First-principles data

Within DFT (PBEsol), neutral Hg(Cu) in CuHgF5 [P-1, No. 2] (28 atoms per supercell, pure elements as reference) is found to have a ΔEf of 1.3 eV.
Within hybrid DFT (HSE06), neutral Y(Sc) (next to 12 Sc) in YSc4 [I4/mmm, No. 139] (25-atom supercell, Y-rich conditions) (remark: doubtful: it includes the strain energy of another functional's geometry) is found to have a ΔEf of 0.2 eV.
A neutral Li interstitial in RbLiBr2 [Immm] (40-atom cell, from the pure elements) was studied in DFT (r2SCAN) (remark: doubtful), where its ΔEf equals 1.4 eV.
Within r2SCAN+rVV10, neutral W(Te) (site 2 of 2) in W2MoSe2Te4 [P-6m2, No. 187] (36 atoms per supercell, pure elements as reference) is found to have a ΔEf of 4.7 eV.
Within DFT (PBEsol), neutral O(i) in K3NiO2 [P42/mnm, No. 136] (24 atoms per supercell, pure elements as reference) is found to have a ΔEf of -2.1 eV.
Neutral Tl(Fr) in Fr2NaTlCl6 [Fm-3m, No. 225] (40 atoms per supercell, pure elements as reference) was studied in r2SCAN+D3(BJ), where its ΔEf equals 2.5 eV.
Neutral Fe(Sc) in Sc2HfFe9 [R-3m, No. 166] (36 atoms per supercell, pure elements as reference) was studied in DFT (r2SCAN) (remark: doubtful: it includes the strain energy of another functional's geometry), where its ΔEf equals 0.4 eV.
Neutral V(Al) (site 3 of 3) in Zr2CoAl8 [P4/mmm, No. 123] (33 atoms per supercell, pure elements as reference) was studied in MACE-MPA-0 (machine-learned potential), where its ΔEf equals 1.9 eV.
Neutral V(Hf) (site 2 of 2) in Hf4InTe8 [R-3m, No. 166] (26 atoms per supercell, pure elements as reference) was studied in DFT (r2SCAN) (remark: doubtful), where its ΔEf equals 4.0 eV.
A neutral O vacancy in Ba7BiSb2O2 [I4/mmm] (24-atom cell, from the pure elements) was studied in DFT (r2SCAN), where its ΔEf equals 6.7 eV.
A neutral Ag-on-Ru antisite in RuAgSn4 [Fmmm] (24-atom cell, from the pure elements) was studied in revTPSS (remark: doubtful: it includes the strain energy of another functional's geometry), where its ΔEf equals 1.0 eV.
A neutral Sr vacancy (site 1 of 2) in BaSr3S4 [P4/mmm] (32-atom cell, from the pure elements) was studied in MACE-MPA-0+D3(BJ) (machine-learned potential), where its ΔEf equals 5.9 eV.
Within hybrid DFT (HSE06), neutral V(C) (next to 3 Al and 3 Nb) in Al4Nb3C6 [R-3m, No. 166] (52 atoms per supercell, pure elements as reference) (remark: doubtful: it includes the strain energy of another functional's geometry) is found to have a ΔEf of 0.9 eV.
Within SevenNet-0 (machine-learned potential), neutral Nb(Mo) (site 1 of 5) in Nb3Mo5CN7 [Pm, No. 6] (32 atoms per supercell, pure elements as reference) is found to have a ΔEf of -0.5 eV.
Within DFT (r2SCAN), neutral V(Pd) (next to 4 Ni and 8 Pd) in Pd3Ni [P4/mmm, No. 123] (32-atom supercell, Pd-rich conditions) is found to have a ΔEf of 1.4 eV.
Neutral V(Li) in Rb2LiLuCl6 [Fm-3m, No. 225] (40 atoms per supercell, pure elements as reference) was studied in SevenNet-0 (machine-learned potential), where its ΔEf equals 2.8 eV.
Neutral V(Ta) (next to 4 Ta and 4 W) in Ta3W [P4/mmm, No. 123] (32-atom supercell, W-rich conditions) was studied in DFT (PBEsol), where its ΔEf equals 3.8 eV.
Within rMS-RPBEl, neutral V(O) (site 7 of 8) in NiTeO2 [P1, No. 1] (32 atoms per supercell, pure elements as reference) (remark: doubtful: it includes the strain energy of another functional's geometry) is found to have a ΔEf of 1.9 eV.
Within DFT (r2SCAN), neutral V(N) (site 1 of 3) in TaMo3CN3 [P3m1, No. 156] (32 atoms per supercell, pure elements as reference) is found to have a ΔEf of 1.7 eV.
Within SevenNet-0 (machine-learned potential), neutral V(Ge) (site 4 of 4) in Ge2Si3 [Cm, No. 8] (30-atom supercell, Ge-rich conditions) is found to have a ΔEf of 1.6 eV.
A neutral Br vacancy in InSb2O4Br [P4/mmm] (32-atom cell, from the pure elements) was studied in DFT (PBEsol), where its ΔEf equals 2.6 eV.
Within SCAN+rVV10, neutral Ga(i) in Ca4Ga2Al [R-3m, No. 166] (28 atoms per supercell, pure elements as reference) (remark: doubtful: it includes the strain energy of another functional's geometry) is found to have a ΔEf of -1.1 eV.
Neutral O(i) in Mg2AgF5 [Cmcm, No. 63] (48 atoms per supercell, pure elements as reference) was studied in hybrid DFT (HSE06) (remark: doubtful), where its ΔEf equals 2.9 eV.
Within DFT (r2SCAN), neutral Ti(Co) in TiCrCo2 [P4/mmm, No. 123] (32 atoms per supercell, pure elements as reference) (remark: doubtful) is found to have a ΔEf of 1.5 eV.